Computed values

Calculations on the sodium calcium niobium oxide NaCaNbO₄ (No. 63) with DFT (r2SCAN) yield an average Bader charge of Na of 0.88 e, an average Bader charge of Ca of 1.63 e, an average Bader charge of Nb of 2.65 e and an average Bader charge of O of -1.29 e.
With DFT (r2SCAN), we obtain for intermetallic TiPd₄Cu₅ (No. 2) an ε″ (interband, 3 eV) of 13 and an ε″ (interband, 5 eV) of 5.6.
Calculations on Rb₂SnSeS₂ (No. 12) with r²SCAN+rVV10 shifted to the HSE06 gap yield a static refractive index n(0) of 2.02, an electronic dielectric constant of 4.08, a refractive index at 589 nm of 2.12, a birefringence Δn at long wavelengths of 0.168, a birefringence at 589 nm of 0.203 and a constringence of 14.
With DFT (r2SCAN), we obtain for intermetallic Ba₂Ir₂In (No. 71) an unscreened Drude ħω_p of 3.26 eV, a smallest eigenvalue of the unscreened plasma frequency tensor of 1.84 eV, a lowest plasmon frequency of 10.62 eV, a solar absorptance of an opaque sample of 50 %, a daylight transmittance of a 10 nm film of 30 % and a width of the hyperbolic frequency range of 0.00 eV.
Calculations on intermetallic Ti₄Ga₃ (No. 176) with DFT (r2SCAN) yield a Re(ε) at 633 nm of 5.3 and an absorptive part ε_2 of the complex permittivity for 633 nm light of 21.
Calculations on Sc₈C₄O (No. 166) with DFT (r2SCAN) yield a ΔE_f of -1.04 eV per atom.
With DFT (r2SCAN), we obtain for K₃Li₂IO₆ (No. 12) a hole effective mass m_h* at 11° to the [101] axis of 3.0 m₀, a m_h* along [101̄] of 13 m₀ and a hole effective mass along the b axis of 37 m₀.
With r²SCAN+U+rVV10, we obtain for Cs₂NiGeBr₆ (No. 225) an electron density-of-states effective mass of 3.9 m₀, a 300 K effective density of conduction-band states N_C of 1.9e+20 cm^-3, a spacing of the two lowest conduction bands in the spin channel of the CBM of 0.00 eV, an effective mass of holes of 0.66 m₀, a valence band DOS mass of 1.4 m₀ and an effective density of states in the valence band at 300 K of 4.2e+19 cm^-3.
With DFT (r2SCAN), we obtain for SrAg₂GeF₈ (No. 10) a ΔE_f of -2.54 eV per atom.
Calculations on C₃H₉BF₃P (No. 11) with r²SCAN+rVV10 yield a number of 2p electrons per carbon atom in filled states of 3.5, a normalized first moment of the occupied C 2p projected density of states about the VBM of -3.50 eV, a number of 1s electrons per hydrogen atom in filled states of 0.7, a normalized first moment of the occupied H 1s projected density of states about the VBM of -5.12 eV, a number of 2p electrons per boron atom in filled states of 1.1 and a normalized first moment of the occupied B 2p projected density of states about the VBM of -5.10 eV.
With r²SCAN+rVV10, we obtain for BiSb₂As (No. 160) a number of 6s electrons per bismuth atom in filled states of 1.9, a centre of gravity of the occupied Bi 6s states with respect to the Fermi energy of -11.11 eV, a number of 6p electrons per bismuth atom in filled states of 3.1, a centre of gravity of the occupied Bi 6p states with respect to the Fermi energy of -3.04 eV, a number of 5s electrons per antimony atom in filled states of 1.8 and a centre of gravity of the occupied Sb 5s states with respect to the Fermi energy of -9.28 eV.
Calculations on thiospinel NiFe₂S₄ with DFT (r2SCAN) yield a Ni 3d contribution to N(E_F) in states per eV per Ni atom of 0.55, a Fe 3d contribution to N(E_F) in states per eV per Fe atom of 0.58 and a S 3p contribution to N(E_F) in states per eV per S atom of 0.21.
With DFT (r2SCAN), we obtain for the strontium rhodium platinum arsenide Sr₂RhPt₃As₄ (No. 115) a Re(ε) at 633 nm of -4.8 and an absorptive part ε_2 of the complex permittivity for 633 nm light of 12.
Calculations on intermetallic Sr₂NiZn₆Ga (No. 166) with DFT (r2SCAN) yield a zz component of the Ga electric-field-gradient tensor in its principal axis system of 1.77 ×10²¹ V/m², an asymmetry parameter η of the Ga EFG tensor of 0.00, a size of the Ga NMR quadrupolar coupling C_Q of 7.34 MHz and a maximum gallium nuclear quadrupole resonance (NQR) frequency of 3.67 MHz.
With r²SCAN+rVV10, we obtain for C₁₅H₁₇F₂NO₂ (No. 4) an electron density-of-states effective mass of 7.9 m₀, a 300 K effective density of conduction-band states N_C of 5.5e+20 cm^-3, an energy separation between the two lowest conduction bands of 0.04 eV, an effective mass of holes of 9.2 m₀, a valence band DOS mass of 8.1 m₀ and an effective density of states in the valence band at 300 K of 5.7e+20 cm^-3.
With DFT (r2SCAN), we obtain for MnPd3 (I4/mmm) an intraband plasma frequency of 4.10 eV, an rms band velocity at the Fermi level of 3.86 ×10⁵ m/s, a ρ_0 × λ of 14.1 ×10⁻¹⁶ Ω m², a plasma frequency along the direction where it is lowest of 4.09 eV, a max. plasma freq. of 4.13 eV and a resistivity scaling figure of merit ρλ for the best axis of 13.7 ×10⁻¹⁶ Ω m².
Calculations on Y5MgAu4 (P4/mmm) with DFT (r2SCAN) yield a DOS at E_F with SOC of 0.63 per eV per atom.
Calculations on BaCu(CO₃)F₂ (No. 176) with r²SCAN shifted to the HSE06 gap yield a direct absorption onset at α = 1 μm⁻¹ of 3.95 eV, a calculated optical absorption onset relative to E_g of 0.11 eV, a direct absorption onset at α = 10 μm⁻¹ of 4.00 eV, an optical absorption coefficient for vertical transitions at a wavelength of 589 nm of 0.00 per μm and an ideal PCE at 0.5 μm absorber thickness (direct transitions only) of 0.0 %.
With DFT (r2SCAN), we obtain for the hafnium cobalt boride HfCoB₄ (No. 65) a stiffness coefficient c11 of 601 GPa, a stiffness coefficient c12 of 135 GPa, a stiffness coefficient c13 of 98.0 GPa, a stiffness coefficient c22 of 589 GPa, a stiffness coefficient c23 of 137 GPa and a stiffness coefficient c33 of 406 GPa.
With DFT (r2SCAN), we obtain for CaPdPb (Pnma) a minimum Pd–Pb interatomic distance of 2.77 Å and a minimum Ca–Pd interatomic distance of 3.11 Å.
With DFT (r2SCAN), we obtain for intermetallic Ag₂Zn₃Al₂ (No. 12) a width of the hyperbolic frequency range of 0.00 eV and an absorptive part ε_2 of the interband dielectric function averaged from 800 to 2500 nm of 58.
With DFT (r2SCAN), we obtain for the sodium copper chromium sulfide NaCuCrS₃ (No. 11) an average Bader volume per Na atom of 9.7 Å³, an average Bader volume per Cu atom of 11.4 Å³, an average Bader volume per Cr atom of 9.5 Å³ and an average Bader volume per S atom of 26.3 Å³.
With DFT (r2SCAN), we obtain for Ba3Al2Ge4 (C2/m) an unscreened Drude ħω_p of 2.11 eV, a smallest eigenvalue of the unscreened plasma frequency tensor of 1.49 eV, a lowest plasmon frequency of 11.55 eV, a solar absorptance of an opaque sample of 58 %, a daylight transmittance of a 10 nm film of 30 % and a width of the hyperbolic frequency range of 0.00 eV.
With DFT (r2SCAN), we obtain for Sc₂SnC MAX phase an atomic volume of 18.2 Å³/atom.